[rVV10] C6H16I2N2Pd (C2/c, No. 15), at 1 GPa (remark: doubtful): hole effective mass mh* harmonically averaged over directions = 1.969 m0